BaLiAgGeSe4 (space group I-4), neutral Se(Ge) defect, 32-atom host supercell
functional: HSE06@PBE
theoretical widest gap near the Fermi level: 1.644 eV
theoretical gap between filled and empty levels: 1.644 eV

InSc2AlO6 (space group R3)
functional: DFT (PBEsol)
density: 4.948 g/cm³
mean distance to the nearest neighbour: 1.977 Å
lattice constant a: 5.218 Å
lattice constant c: 13.99 Å
mean distance from Sc to its 6 nearest neighbours: 2.118 Å
mean distance from Al to its 6 nearest neighbours: 1.942 Å

C15 NbCr2 (space group Fd-3m), Mo(Nb) defect, 1-in-8 replacement
functional: PET-OMAD-S (machine-learned potential)
substitution energy: 0.29 eV

Pt8In2As (space group P4/mmm), Sn(In) defect, 1-in-8 replacement
functional: DFT (PBEsol)
density of states within about 0.4 eV of the Fermi level: 0.433 states/eV per atom

HfSn3S2Se6 (space group P3m1), P substituting for Se (site 3 of 6), 1 in 18
functional: PBE+D3(BJ)
remark: doubtful
theoretical widest gap near the Fermi level: 0.266 eV

SrCaTi2O6 (space group I-42m), (100) facet, thickness t = 10.8 Å
functional: DFT (PBEsol)
mean distance to the nearest neighbour: 1.974 Å
distance between the film's outermost nuclei: 10.03 Å
shortest distance between two atoms: 1.761 Å

tantalum(IV) selenide (TaSe2) (space group P6_3/mmc), atomically thin sheet, layer number N = 1
functional: DFT (LDA)
energy of formation: -0.78 eV per atom

InGa3Se2S2 (space group Pm), atomically thin sheet, number of layers: 2
functional: PBE+D3(BJ)
ionization potential: 5.70 eV

In4GaP5 (space group R3m), (11-20) facet, thickness t = 4.1 Å
functional: r2SCAN+D3(BJ)-ATM
theoretical smallest direct gap: 2.324 eV
observed: bulk Ga0.2In0.8P (alloy, F-43m): band gap 1.54 eV (single crystal, 300 K, direct, absorption)

epsilon-indium(II) selenide, Bi(Se) defect (site 2 of 2), 1-in-16 replacement
functional: rVV10
remark: doubtful: it includes the strain energy of another functional's geometry
substitution energy: 1.85 eV

Heusler TiFe2Sn (space group Fm-3m), (110) facet, thickness t = 10.5 Å
functional: DFT (PBE)
remark: doubtful
surface energy: 1.98 J/m²

WMo2C3 (space group P-6m2), (11-20) facet, thickness t = 7.2 Å
functional: DFT (LDA)
remark: doubtful
density of states within about 0.2 eV of the Fermi level: 0.403 states/eV per atom

HfSTe (space group P3m1), sheet, 3 layers
functional: PBE+D3(BJ)
density of states within about 0.2 eV of the Fermi level: 0.226 states/eV per atom

Ga2AlP3 (space group Imm2), (100) facet, thickness t = 7.7 Å
functional: DFT (PBEsol)
ionization potential: 5.50 eV

Mg3FeB8 (space group Cmmm), neutral V(Mg) defect (site 2 of 2), 24-atom host supercell
functional: DFT (PBE)
mean outward shift of the defect site's first shell of neighbours: -0.011 Å
largest shift of a host atom: 0.079 Å

ScAlPAs (space group Pmn2_1), (100) facet, thickness t = 8.2 Å
functional: DFT (PBE)
remark: doubtful: the cells may differ in a second way, such as a distortion that only some of them made, so their differences needn't come from the stated change
surface energy: 0.43 J/m²